DFT results

Calculations on cubic Ca6Mg2N (space group Fm-3m) with PET-OMAD-S (machine-learned potential) yield a bulk modulus B of 25 GPa.
With AM05, we obtain for CaZnO2 (space group P4/mmm) an average volume per atom of 11.8 Å³/atom.
Calculations on tetragonal TiGa2Al (space group I-4m2) with HSE yield a bulk modulus B of 115 GPa.
Calculations on orthorhombic Al2ZrO5 (space group Cmcm) with HSE06+BSE yield an Eb (lowest direct exciton) of 1.121 eV, an E_opt (first bright exciton) of 5.567 eV and a refractive index n at 589 nm with electron-hole interaction of 1.946.
With r²SCAN, we obtain for trigonal TaNb2SiC4 (space group P3m1) a density of states N(E) averaged over approximately EF ± 0.2 eV of 0.473 states/eV per atom.
Calculations on hexagonal ZrCdCu (space group P-6m2) with AM05+SOC yield a formation energy of -0.08 eV per atom.
With HSE, we obtain for hexagonal SrAg2Al3 (space group P6/mmm) (in the unit cell of SrPd2Al3) (remark: without LO-TO splitting) a highest phonon wavenumber at q = 0 (without LO–TO splitting) of 355 cm-1.
Calculations on tetragonal Cu2ZnBr4 (space group P-42m) (4.5 GPa) with PET-OMAD-S (machine-learned potential) yield a lowest q = 0 optical phonon frequency ν_opt (minus sign if imaginary) of 35.17 cm-1.